Calculated properties

hybrid DFT (HSE06) run on K2YSbTe4 (P2/m) finished: computed smallest valence-to-conduction band gap at the same k-point = 1.804 eV
HSE06+D3(BJ) run on CuAlSe2 (R3m, #160) (remark: doubtful) finished: computed smallest valence-to-conduction band gap at the same k-point = 0.275 eV; vs experiment: CuAlSe2 (chalcopyrite, I-42d): band gap = 2.71 eV
SG4 run on PbN3Cl (P21/m, #11), +1.6% uniaxial strain parallel to [001] finished: computed smallest valence-to-conduction band gap at the same k-point = 2.896 eV
r2SCAN0 run on GeSb2S2Te2 (R3m), +1.2% shear strain between [11-20] and [0001] finished: computed smallest valence-to-conduction band gap at the same k-point = 0.433 eV
hybrid DFT (HSE06) run on Sr4SbPBr2 (I-4m2) finished: computed smallest valence-to-conduction band gap at the same k-point = 1.989 eV
DD-r2SCANH+SOC run on Sn3Pb5O12 (P1, #1), +0.5% equibiaxial strain in (001) finished: computed smallest valence-to-conduction band gap at the same k-point = 2.091 eV
hybrid DFT (HSE06) run on ordered ZnSi0.75Ge0.25N2 (P1, #1) finished: computed smallest valence-to-conduction band gap at the same k-point = 4.631 eV
evGW@r2SCAN run on Cs3KAg4O4 (P1) finished: computed smallest valence-to-conduction band gap at the same k-point = 3.320 eV